Simulation summary

| compound | space group | method | remark | formation energy per atom [eV atom⁻¹] | expt. |
|---|---|---|---|---|---|
| Ni2Zn2Ta2O9 | P-3c1 | PBE+U | - | -2.35 | - |
| ordered Ti₀.₅Zr₀.₅Se₂ | Imma | PBE+rVV10L | - | -1.20 | - |
| WN (tungsten mononitride) | I4/mmm | SevenNet-l3i5 (machine-learned potential) | doubtful: it includes the strain energy of another functional's geometry | -0.03 | WN (δ, WC-type, P-6m2): formation enthalpy = -24.5 kJ/mol (298 K) |
| CsKHfF6 | P3m1 | WC | - | -3.69 | - |
| Tb₄Fe₃B₆ | C2/m | PBE | - | -0.40 | - |
| MoVSi | F4̄3m | PBEsol | - | 0.38 | - |
| Al₃Hf₂C₂N₃ | Imm2 | PBE | - | -0.89 | - |
| Ba₃ZnP₂Te | P4/mmm | LDA | - | -1.07 | - |
| Ga₄Al₂P₃Bi₃ | P4̄m2 | SevenNet-0 (machine-learned potential) | doubtful: it relaxed to a cell whose proportions differ from the given one's by over 8% | -0.14 | - |
| AuCuO₄ | Amm2 | MACE-MPA-0 (machine-learned potential) | doubtful: it relaxed to a cell whose proportions differ from the given one's by over 8% | -0.02 | - |
| WNbC₂ | R3̄m | AM05 | doubtful: it includes the strain energy of another functional's geometry | -0.26 | - |
| IrAuAg₂ | Pmm2 | PBE | - | 0.28 | - |